1. Cu3Ag2Au2 (space group C2/m): r2SCAN meta-GGA mean Bader basin volume (Cu) 11.8 Å³, mean Bader basin volume (Ag) 15.7 Å³, mean Bader basin volume (Au) 18.9 Å³
2. Ni2TiIn (space group P4/mmm): r2SCAN meta-GGA mean Bader basin volume (Ni) 14.9 Å³, mean Bader basin volume (Ti) 9.5 Å³, mean Bader basin volume (In) 17.9 Å³
3. AgPuF5 (space group C2/c): r²SCAN+U mean Bader basin volume (Ag) 18.6 Å³, mean Bader basin volume (Pu) 16.1 Å³, mean Bader basin volume (F) 13.2 Å³
4. MgCu5In7 (space group Imm2): r2SCAN meta-GGA mean Bader basin volume (Mg) 7.6 Å³, mean Bader basin volume (Cu) 15.4 Å³, mean Bader basin volume (In) 22.7 Å³
5. Y3Pt12Sn (space group P4/mmm): r2SCAN meta-GGA mean Bader basin volume (Y) 12.1 Å³, mean Bader basin volume (Pt) 18.5 Å³, mean Bader basin volume (Sn) 13.6 Å³
6. La3TiSe6 (space group Cmc21): r²SCAN+rVV10 mean Bader basin volume (La) 22.2 Å³, mean Bader basin volume (Ti) 13.1 Å³, mean Bader basin volume (Se) 35.9 Å³
7. C16H14F3N3O3 (space group P-1): r²SCAN+rVV10 mean Bader basin volume (C) 7.8 Å³, mean Bader basin volume (H) 5.5 Å³, mean Bader basin volume (O) 16.4 Å³, mean Bader basin volume (N) 11.3 Å³, mean Bader basin volume (F) 14.8 Å³
8. Y2Ir2In (space group Immm): r2SCAN meta-GGA mean Bader basin volume (Y) 15.3 Å³, mean Bader basin volume (Ir) 27.6 Å³, mean Bader basin volume (In) 21.6 Å³
9. Rb3YbV2O8 (space group P-3m1): r2SCAN meta-GGA mean Bader basin volume (Rb) 25.2 Å³, mean Bader basin volume (Yb) 12.3 Å³, mean Bader basin volume (V) 7.4 Å³, mean Bader basin volume (O) 17.3 Å³
10. AgMnSeF2 (space group P4/mmm): r2SCAN meta-GGA mean Bader basin volume (Ag) 20.8 Å³, mean Bader basin volume (Mn) 9.2 Å³, mean Bader basin volume (Se) 25.4 Å³, mean Bader basin volume (F) 13.4 Å³
11. Y2GeTe (space group R-3m): r²SCAN+rVV10 mean Bader basin volume (Y) 16.6 Å³, mean Bader basin volume (Ge) 35.8 Å³, mean Bader basin volume (Te) 40.8 Å³
12. Ga2SbTe4Cl7 (space group P21/c): r²SCAN+rVV10 mean Bader basin volume (Ga) 11.0 Å³, mean Bader basin volume (Sb) 28.9 Å³, mean Bader basin volume (Te) 36.4 Å³, mean Bader basin volume (Cl) 32.6 Å³
13. K2AgMnCl5 (space group Cmc21): r²SCAN+U+rVV10 mean Bader basin volume (K) 20.1 Å³, mean Bader basin volume (Ag) 20.8 Å³, mean Bader basin volume (Mn) 12.4 Å³, mean Bader basin volume (Cl) 30.3 Å³
14. KCd4P3 (space group R-3m): r2SCAN meta-GGA mean Bader basin volume (K) 21.3 Å³, mean Bader basin volume (Cd) 21.7 Å³, mean Bader basin volume (P) 29.3 Å³
15. Ti4ZnSi7 (space group I-4m2): r2SCAN meta-GGA mean Bader basin volume (Ti) 9.9 Å³, mean Bader basin volume (Zn) 13.4 Å³, mean Bader basin volume (Si) 17.0 Å³
16. K2HfBr5Cl (space group I4mm): r²SCAN+rVV10 mean Bader basin volume (K) 23.6 Å³, mean Bader basin volume (Hf) 12.1 Å³, mean Bader basin volume (Br) 37.6 Å³, mean Bader basin volume (Cl) 33.1 Å³
17. SrYON (space group Pbcm): r2SCAN meta-GGA mean Bader basin volume (Sr) 18.6 Å³, mean Bader basin volume (Y) 14.8 Å³, mean Bader basin volume (O) 19.1 Å³, mean Bader basin volume (N) 22.0 Å³
18. Tl5LaSe4 (space group C2/m): r²SCAN+rVV10 mean Bader basin volume (Tl) 31.6 Å³, mean Bader basin volume (La) 22.1 Å³, mean Bader basin volume (Se) 33.8 Å³
19. Na2BiF6 (space group P42/mnm): r2SCAN meta-GGA mean Bader basin volume (Na) 8.2 Å³, mean Bader basin volume (Bi) 14.9 Å³, mean Bader basin volume (F) 17.9 Å³
20. La2Rh3IrGa4 (space group P-4m2): r2SCAN meta-GGA mean Bader basin volume (La) 21.0 Å³, mean Bader basin volume (Rh) 21.6 Å³, mean Bader basin volume (Ir) 22.3 Å³, mean Bader basin volume (Ga) 14.8 Å³
21. FrI2F (space group P4/mmm): r²SCAN+rVV10 mean Bader basin volume (Fr) 40.6 Å³, mean Bader basin volume (I) 46.4 Å³, mean Bader basin volume (F) 15.1 Å³
22. Sr5La5CuNi4O20 (space group P1): r²SCAN+U mean Bader basin volume (Sr) 15.9 Å³, mean Bader basin volume (La) 17.8 Å³, mean Bader basin volume (Cu) 7.6 Å³, mean Bader basin volume (Ni) 7.2 Å³, mean Bader basin volume (O) 12.6 Å³
23. Li5NbO5 (space group C2/m): r2SCAN meta-GGA mean Bader basin volume (Li) 3.1 Å³, mean Bader basin volume (Nb) 8.7 Å³, mean Bader basin volume (O) 16.3 Å³
24. V2Pt9Al (space group P4/mmm): r2SCAN meta-GGA mean Bader basin volume (V) 9.1 Å³, mean Bader basin volume (Pt) 17.1 Å³, mean Bader basin volume (Al) 5.4 Å³
25. Pa2S3 (space group Pnma): r2SCAN meta-GGA mean Bader basin volume (Pa) 20.4 Å³, mean Bader basin volume (S) 22.3 Å³
26. Sc4CoZn3 (space group P4/mmm): r2SCAN meta-GGA mean Bader basin volume (Sc) 11.9 Å³, mean Bader basin volume (Co) 22.4 Å³, mean Bader basin volume (Zn) 24.0 Å³
27. ZnMnGeO4 (space group Pnma): r²SCAN+U mean Bader basin volume (Zn) 9.1 Å³, mean Bader basin volume (Mn) 10.4 Å³, mean Bader basin volume (Ge) 8.0 Å³, mean Bader basin volume (O) 13.7 Å³
28. CuCrZrSe4 (space group Imma): r2SCAN meta-GGA mean Bader basin volume (Cu) 15.3 Å³, mean Bader basin volume (Cr) 11.0 Å³, mean Bader basin volume (Zr) 13.3 Å³, mean Bader basin volume (Se) 28.4 Å³
29. Rb2Y2NpS6 (space group C2/m): r²SCAN+rVV10 mean Bader basin volume (Rb) 28.5 Å³, mean Bader basin volume (Y) 14.5 Å³, mean Bader basin volume (Np) 19.1 Å³, mean Bader basin volume (S) 33.8 Å³
30. LaTaN3 (space group C2/m): r2SCAN meta-GGA mean Bader basin volume (La) 20.9 Å³, mean Bader basin volume (Ta) 11.5 Å³, mean Bader basin volume (N) 15.7 Å³
31. AgCoTe2 (space group R-3m): r²SCAN+rVV10 mean Bader basin volume (Ag) 29.2 Å³, mean Bader basin volume (Co) 11.8 Å³, mean Bader basin volume (Te) 28.3 Å³
32. Ag2Te (space group P212121): r2SCAN meta-GGA mean Bader basin volume (Ag) 19.5 Å³, mean Bader basin volume (Te) 30.5 Å³